DFT results

WC predicts that a (010) slab of aluminum bismuth sulfide (AlBiS2) in No. 13 (10.5 Å film) has a work function of 4.87 eV.
DFT (PBEsol) predicts that intermetallic Rh2Pt7(10-10) surface in No. 162 (12.4 Å film) has a work function of 5.17 eV.
DFT (r2SCAN) predicts that a (0001) slab of vanadium nitride (V3N2) in No. 167 (7.1 Å film) has a work function of 5.17 eV.
DFT (PBEsol) predicts that the (100) surface of SrVCoP2 in I-4m2 (7.6 Å film) has a work function of 3.86 eV.
r2SCAN+rVV10 gives a (100) slab of molybdenum cobalt nickel silicide (Mo3CoNi2Si3) in No. 44 (3.7 Å film) a work function of 4.59 eV.
DFT (r2SCAN) predicts that the (110) surface of LaYAgCu in F-43m (7.6 Å film) has a work function of 3.03 eV.
hybrid DFT (HSE06) gives a (110) surface slab of intermetallic LaNi3Zn2 (about 12 Å thick (on the ordered crystal's own axes)) a work function of 3.47 eV.
TM predicts that the (001) surface of PdCu2 in I4/mmm (17.8 Å film) has a work function of 4.52 eV.
DFT (r2SCAN) predicts that intermetallic Zr3Ag5(110) surface in No. 123 (7.1 Å film) has a work function of 4.10 eV.
hybrid DFT (HSE06) gives a (100) slab of strontium palladium silicide (SrPd2Si2) in No. 139 (6.4 Å film) a work function of 3.54 eV.
DFT (r2SCAN) predicts that the (100) surface of Pt3Cu4 in C2/m (10.4 Å film) has a work function of 4.81 eV.
hybrid DFT (HSE06) predicts that a (001) slab of iron monoaluminide (FeAl) in No. 74 (8.2 Å film) (remark: doubtful: the cells may be in different spin or electronic states, so their differences needn't come from the stated change) has a work function of 4.35 eV.